formula & symmetry & functional & Debye temperature from elastic constants [K] & experiment \\
\hline
HfN & P-6m2 & SevenNet-0 (machine-learned potential) & 411.1 & HfN (NaCl type, Fm-3m): Debye temperature = 291 K (298 K, diffraction, X-ray Debye-Waller factors) \\
orthorhombic Al3PAs2 & Imm2 & PET-OMAD-S (machine-learned potential) & 399.3 & - \\
omeiite (OsAs2) & Pnnm & PBEsol & 434.6 & - \\
In2Ga3AlN6 & Cm & PET-OMat-S (machine-learned potential) & 541.4 & - \\
rhombohedral LiSbSe2 & R-3m & PBEsol & 261.2 & - \\
monoclinic Ga2B2AsSb3 & Pm & MACE-MPA-0 (machine-learned potential) & 288.5 & - \\
tetragonal KLaSn2O6 & P4/mmm & PBEsol & 519.0 & - \\
tetragonal CdCoTe2 & P-4m2 & MACE-MPA-0 (machine-learned potential) & 159.8 & - \\